| Formula | Case | Theory | Shortest sulfur-molybdenum distance [Å] | QTAIM (Bader) atomic charge of the S solute [e] | Additional expansion perpendicular to the boundary plane vs. the clean boundary [Å] |
|---|---|---|---|---|---|
| S at the Σ9 (114)[1-10] symmetric tilt grain boundary in bcc Mo | interstitial, 2.37 solute atoms per nm² | r2SCAN | 2.37 | -1.15 | 0.25 |